Computed values

Formula; Space group; Method; Result
HfZr4N5; I4/m; Eliashberg theory (on r2SCAN's linear response, with PBEsol's spin-orbit correction); "Sommerfeld constant from r2SCAN with any spin-orbit coupling correction included 13.92 mJ/(mol K²); anisotropic Eliashberg Tc (r2SCAN, with any spin-orbit correction) 13.6 K; λe-ph 0.85; superconducting transition temperature from isotropic Eliashberg theory 13.0 K; relative spread of the superconducting gap over the Fermi surface (r2SCAN, with any SOC correction) 44 %; clean-limit London penetration depth (r2SCAN, with any spin-orbit correction) 34 nm"
Ac3Bi2Te; Immm, #71; Eliashberg theory (on r2SCAN's linear response, with PBEsol's spin-orbit correction); "Sommerfeld constant from r2SCAN with any spin-orbit coupling correction included 6.17 mJ/(mol K²); anisotropic Eliashberg Tc (r2SCAN, with any spin-orbit correction) 0.0 K; λep (r2SCAN, with any SOC correction) 0.24; r2SCAN-based isotropic Migdal–Eliashberg critical temperature corrected for spin-orbit interaction where applicable 0.0 K; product λ⟨ω²⟩ of EPC constant and mean square phonon frequency 23.3 meV²; ω_log (r2SCAN, with any SOC correction) 9.0 meV"